Simulation summary

Task: estimate the r²SCAN+D3(BJ) result for Mg_Zr in ZrS3 (zirconium sulfide) (space group P2_1/m) (sublattice concentration 1/8).
Answer: substitutional energy 4.26 eV